rhombohedral InCuSSe (11-20) (R3m), 6.0 Å thick film by DFT-PBE -> CBM depth below vacuum 4.5 eV
triclinic In₆P₃As₂Sb (P1), neutral As self-interstitial, supercell size: 24 atoms, reference: pure elements by PET-OMat-S (machine-learned potential) -> defect formation enthalpy ΔHf 2.4 eV